{"formula": "wurtzite ZnO", "sg": "P63mc", "xc": "GGA-PBE", "elastic tensor component C33 [GPa]": 200, "elastic tensor component C44 [GPa]": 37.1, "elastic tensor component C66 [GPa]": 41.2, "expt.": "C33 = 209.5 GPa (300 K), C44 = 44.1 GPa (zincite, single crystal, 298 K), C66 = 45 GPa (hexagonal 6 mm, single crystal, 298 K)"}
{"formula": "chalcopyrite zinc silicon arsenide", "xc": "LDA", "lattice parameter a [Å]": 5.531, "c [Å]": 10.833, "expt.": "a = 5.606 Å"}